At the r2SCAN+rVV10 level, a single Ir adatom on Cu(111) under 3% of biaxial compression shows a shortest distance to an Cu atom at the most stable adsorption site of 2.33 Å, a vertical adatom height in the most favourable adsorption site, referenced to the clean surface's outermost atom of 1.78 Å, a QTAIM (Bader) charge at the minimum-energy site of -0.41 e and a magnitude of the adatom's Hirshfeld magnetic moment (spin only) at the lowest-energy site of 0.63 Bohr magnetons.